compound, space group, method, remark, highest-frequency Γ mode without LO–TO splitting [cm-1]
FeIrHfB₂, "I4̄m2, #119", MACE-MPA-0 (machine-learned potential), without LO-TO splitting, 487
LaPdGeN, P4/nmm, PET-OMat-S (machine-learned potential), without LO-TO splitting, 598